Computed values

monoclinic HfO2 [P21/c], complex formed by substitutional Zr on the Hf site and substitutional Sr on the Hf site, charge -1, spin 1/2, about C1 symmetry, nucleus: Hf with 7 O at 1.97 to 2.28 Å, 2.1 Å from the atom with the most spin by r2SCAN on HSE06 geometries → ∫(ρ↑ − ρ↓) dV over the atom's Voronoi cell -0.011 electrons
Ru [P63/mmc], random substitution of ruthenium by copper, 3.1 defects per 100 lattice sites by r2SCAN on PBEsol geometries → approx. Ru share of PDOS(EF) 98 %, approx. Cu share of PDOS(EF) 2 %
an O vacancy with added 2 Cl near the interface of SiO2 on Si(001) (model 2), 0.8 Å into the Si from interface 1 by r2SCAN (remark: one site in one model; one charge is only metastable; includes a wider rearrangement of the stack; the same calculation in HSE06 missed its lab check) → thermodynamic charge-state transition energy (+2/0) from the top of the silicon valence band -1.09 eV, thermodynamic charge-state transition energy (+1/0) from the top of the silicon valence band -2.01 eV, thermodynamic charge-state transition energy (0/-1) from the top of the silicon valence band 2.41 eV
GaAl3P4 [P-43m], K on Al's site, an ordered alloy, in the growth that favours it most, with chemical potentials relative to the elements of -0.84 eV for K and -1.11 eV for Al by r2SCAN with HSE06 band edges (remark: not converged with the cell's size; not checked against measurements) → formation energy at the VBM for charge state +3 4.06 eV, formation energy at the VBM for charge state +2 3.91 eV, formation energy at the VBM for charge state +1 3.88 eV, formation energy at the VBM for charge state 0 4.52 eV, formation energy at the VBM for charge state -2 7.19 eV
thermal ALD of Cu on Cu(111) with an Cu(hfac)(cod) half-cycle followed by a SiH(CH3)3 half-cycle, doses: 10 Pa for 2 s then 100 Pa for 10 s, with 5 s purges, cod: 1,5-cyclooctadiene, hfac: hexafluoroacetylacetonate by a mean-field microkinetic model on rev-vdW-DF2 (worse than guessing on published processes) (remark: this model missed its lab check; the precursor already loosens a ligand as it lands; the model has no sink for the precursor's carbon, so any that stays limits growth; no sign that the precursor is stable; the precursor may go on decomposing, so the real window may end far lower) → highest temperature of the ALD window, scanned from 50 to 400 °C 100 °C
amorphous In-Ga-Zn oxide (In:Ga:Zn = 3:1:1), hydroxyl's O at interstitial H (charge -1; with two electrons trapped on metals) by r2SCAN ΔSCF (remark: a learned potential made the glass; most sites may ionize in a larger cell; some sites aren't minima in HSE06; most sites include a lasting rearrangement of the glass; most sites are probably less stable than at charge +1) → 1σ spread of the O 1s core-level binding-energy shift over 33 sites 0.50 eV
amorphous indium-gallium oxide (3:1 In:Ga), O atom (neighbours Ga at 1.91 Å (which has 4 O), In at 2.25 Å (5 O), In at 2.26 Å (5 O), In at 2.53 Å (6 O); 3.18 Å from the defect) at an O vacancy (charge +2; the missing O was bonded to 2 In and 2 Ga; nearest metals Ga at 2.3 Å, In at 2.3 Å, Ga at 2.4 Å, In at 2.6 Å and Ga at 3.4 Å) by r2SCAN (remark: not checked against measurements; a learned potential made the glass; includes a lasting rearrangement of the glass; without the cell's charged background, about 0.2 eV higher per unit of positive charge; with the core hole its sign may differ) → initial-state ΔBE(O 1s) vs. the O mean in the defect-free film 1.04 eV, O 1s binding energy shift in the initial-state approximation, relative to the same atom without the defect 0.98 eV
beta-Ga2O3 [C2/m], complex formed by a Li interstitial and substitutional Be on the Ga site, charge +1, spin 1/2, on the Ga site with 4 O at a mean 1.84 Å, about Cs symmetry, nucleus: Ga with 5 O at 1.82 to 1.99 Å and 1 Li at 2.36 Å, 2.35 Å from the atom with the most spin by r2SCAN on HSE06 geometries (remark: the isotropic part lacks core polarization; in a test radical the isotropic part was over 25% off the all-electron value) → isotropic hf interaction constant a of ⁶⁹Ga -87.5 MHz, dipolar hyperfine coupling T(⁶⁹Ga) (A∥ = A_iso + 2T) 1.75 MHz
As vacancy near the Al2O3/Ga-terminated GaAs(001) interface, 4.7 Å into the GaAs from interface 1, the upper cation-terminated (001) face of GaAs against Al2O3, site bonded to 4 Ga by HSE06 (remark: one site in one model; this method missed its lab check) → effective U for charge state +1 0.98 eV, effective U for charge state 0 -0.05 eV
TiB2 [P6/mmm], Zn diffusion via vacancies, substitutional on the Ti site, paired with V_Ti by optB86b-vdW on r2SCAN geometries (remark: not checked against measurements; may not be converged with the cell's size) → vacancy–solute binding energy, positive for attraction -0.05 eV
1H-WSe2 monolayer (free-standing) with two nearest-possible Se vacancies on opposite faces, plus one Cl atom, TS geometry for crossing the membrane by HSE06-D3(BJ) on r2SCAN+rVV10 geometries (remark: bonds of the sheet break open) → net spin moment 1 μ_B, max. antiparallel local moment (PAW sphere, absolute value) 0.25 μ_B, μ_max (PAW sphere) 0.27 μ_B, calculated Eg at Γ (79-atom periodic sheet) 0.64 eV
TiN(111)–orthorhombic Hf0.5Zr0.5O2–TiN(111) sandwich structure with its oxygen content raised by 5.6 atoms/nm², Ti atom (bonded to 5 N at 2.04 to 2.14 Å; 2.2 Å from the defect's centre; 2.3 Å into the electrode from the electrode's outer plane that the polarization points towards) at an N vacancy (3.5 Å into the electrode from the electrode's outer plane that the polarization points towards) in a stack by LAK ΔSCF on r2SCAN geometries (remark: atoms' shifts narrowly missed their lab check; one small model of the interface; the oxide has a head-to-head domain wall) → Ti 2p3/2 core-electron binding energy (CEBE) from the Fermi level, with one-line calibration to experiment 454.76 eV, ΔEB(Ti 2p) relative to the electrode-interior average without the defect -0.26 eV